First-principles data

orthorhombic (Pca2_1) Hf0.5Zr0.5O2(111) ferroelectric capacitor with Ru(0001) electrodes at zero bias, 6 cation planes thick, ordered alloy, hcp Ru strained to fit the film, abrupt single-domain model, polarization counted from cubic fluorite, with Mo in place of the metal of the electrode's first plane at its top interface, at the top electrode by RPBE on r2SCAN+rVV10 geometries (remark: the same calculation in r2SCAN+rVV10 missed its lab check; includes any change in the interface's bonding) => change in electron barrier height on polarisation reversal (pointing away from the electrode minus towards it) -0.13 eV
a shorted capacitor of polar (Pca21) Hf0.5Zr0.5O2 (001) between Ti-ended TiN(111) electrodes, 8 cation planes thick, ordered alloy, rock-salt TiN strained to fit the film, abrupt single-domain model, polarization counted from cubic fluorite, with 1/2 N added for each outermost cation at its top interface, at the top electrode by spin-polarized r2SCAN+rVV10 on geometries relaxed without spin (remark: the same calculation in r2SCAN+rVV10 missed its lab check; a band edge is near the Fermi level in r2SCAN+rVV10, so carriers may spill into the film; electrons in the film probably pin an interface's barrier; includes any change in the interface's bonding) => change in electron barrier height on polarisation reversal (pointing away from the electrode minus towards it) 0.90 eV
shorted PbZr0.5Ti0.5O3-based FeCAP (P4mm phase, (001) orientation) with Ni(001) electrodes, 16 cation planes thick, ending in (Zr,Ti)O2 below and PbO above, ordered alloy, fcc Ni strained to fit the film, single domain, at the top electrode by RPBE on r2SCAN+rVV10 geometries (remark: the same calculation in r2SCAN+rVV10 missed its lab check; an interface reacted; carriers spilled into the film in r2SCAN+rVV10, so barriers and fields reflect a pinned band edge, not the interface; includes any change in the interface's bonding) => change in electron barrier height on polarisation reversal (pointing away from the electrode minus towards it) 0.10 eV
wurtzite Al0.67Sc0.33N(0001) capacitor with short-circuited Mo(110) electrodes, 8 cation planes thick, ordered alloy with zigzag chains of the rarer cation, bcc Mo strained to fit the film, single domain, with Ti in place of the metal of the electrode's first plane at its top interface, at the top electrode by PBEsol on r2SCAN+rVV10 geometries (remark: the same calculation in r2SCAN+rVV10 missed its lab check; an interface reacted; includes any change in the interface's bonding) => change in electron barrier height on polarisation reversal (pointing away from the electrode minus towards it) -0.29 eV
orthorhombic (Pca2_1) HfO2(001) ferroelectric capacitor with Mo(110) electrodes at zero bias, 8 cation planes thick, bcc Mo strained to fit the film, abrupt single-domain model, polarization counted from cubic fluorite, with 1/2 O added and 1/2 H added for each outermost cation at its top interface, at the bottom electrode by r2SCAN+rVV10 (remark: this method missed its lab check; includes any change in the interface's bonding) => change in electron barrier height on polarisation reversal (pointing away from the electrode minus towards it) -0.50 eV, effective screening length λ_eff -0.040 Å
shorted thin-film capacitor of wurtzite-structured Zn0.67Mg0.33O(0001) with Al-terminated NiAl(001) as top and bottom electrodes, 8 cation monolayers, ordered supercell with zigzag chains of the less abundant cation, CsCl-type NiAl strained to match the film in-plane, single-domain by PBEsol with a finer k-mesh on r2SCAN+rVV10 geometries (remark: the same calculation in r2SCAN+rVV10 missed its lab check; an interface reacted; sensitive to the k-mesh; carriers spilled into the film in r2SCAN+rVV10, so barriers and fields reflect a pinned band edge, not the interface; includes any change in the interface's bonding) => change in electron barrier height on polarisation reversal (pointing away from the electrode minus towards it) -0.36 eV
shorted PbZr0.5Ti0.5O3-based FeCAP (P4mm phase, (001) orientation) with V(001) electrodes, 17 cation planes thick, ending in (Zr,Ti)O2, ordered alloy, bcc V strained to fit the film, abrupt single-domain model by LDA on r2SCAN+rVV10 geometries (remark: the same calculation in r2SCAN+rVV10 missed its lab check; the electrode is strained by up to 5.3%; carriers spilled into the film in r2SCAN+rVV10, so barriers and fields reflect a pinned band edge, not the interface; electrons in the film probably pin an interface's barrier; includes any change in the interface's bonding) => change in electron barrier height on polarisation reversal (pointing away from the electrode minus towards it) 0.23 eV
a shorted capacitor of wurtzite Al0.67Sc0.33N (0001) between Pt(111) electrodes, 8 cation planes thick, ordered alloy with zigzag chains of the rarer cation, fcc Pt strained to fit the film, single domain, with 1/3 O added for each outermost cation at its top interface, at the top electrode by PBEsol on r2SCAN+rVV10 geometries (remark: the same calculation in r2SCAN+rVV10 missed its lab check; an interface reacted; includes any change in the interface's bonding) => change in electron barrier height on polarisation reversal (pointing away from the electrode minus towards it) 0.54 eV